Crystal  Symmetry  Functional  Result
A15 W3Si  -  r2SCAN  principal component of the electric field gradient at the tungsten site -6.95 ×10²¹ V/m²; quadrupole asymmetry parameter for tungsten 0.00; principal component of the electric field gradient at the silicon site 0.00 ×10²¹ V/m²
SrHo2CuO5  Pnma  r2SCAN+U  formation enthalpy -3.10 eV atom⁻¹
Ga4Ru3Y2  Fmmm, No. 69  r2SCAN  average Bader charge of Y 1.63 e; average Bader charge of Ru -0.75 e; average Bader charge of Ga -0.26 e
Ru2Ba3LiO9  Cmcm, No. 63  r2SCAN  E_above_hull 0.0 meV atom⁻¹; E_coh per atom 5.21 eV atom⁻¹; calculated density 6.19 g/cm³